crystal & symmetry & case & method & result \\
\hline
YZn2Al & P63/mmc & on the lattice of YPd2Al & DFT-HSE06 & elastic stiffness coefficient c33 108.4 GPa; elastic stiffness coefficient c44 64.10 GPa; ν_VRH 0.242; longitudinal wave speed cL in a polycrystal 5.196 km/s; transverse sound velocity vt of the polycrystalline aggregate 3.030 km/s; Debye temperature derived from elastic moduli 376.5 K \\
Au2InSn intermetallic & #123 & same cell size and shape as Au2AgSn & TM & density of states N(E) averaged over approximately EF ± 0.2 eV 0.402 states/eV per atom \\